Calculated properties

Within RPBE, Ag diffusion along the Σ9 (221)[1-10] symmetric tilt grain boundary in fcc Cu (remark: the same calculation in r2SCAN missed its lab check) is found to have an E(substitutional Ag) − E(most stable Ag state there) of 0.00 eV, an E(Ag_Cu + V_Cu pair) − E(most stable Ag state there) of 0.07 eV and a ΔE_int for Ag (interstitial or interstitialcy, relative to the most stable Ag state there) of 0.77 eV.